## La4Pb3 in No. 220, DFT-r2SCAN optimised crystal structure
LAK results
remark: its Fermi surface is small, so slight doping could change this greatly; it has a gap, or nearly one, in some functional, so may be no metal
vF (Fermi-surface average): 3.64 ×10⁵ m/s

## Heusler CuAuZn2 in Fm-3m, r2SCAN structure
r2SCAN + spin-orbit coupling results
remark: the lattice has imaginary phonons at 295 K in one or more functionals
vF (Fermi-surface average): 14.0 ×10⁵ m/s

## HfSb in No. 198, DFT-r2SCAN optimised crystal structure
r2SCAN + spin-orbit coupling results
vF (Fermi-surface average): 6.03 ×10⁵ m/s

## H-phase Ti2AlN, DFT-r2SCAN optimised crystal structure
LAK results
vF (Fermi-surface average): 4.54 ×10⁵ m/s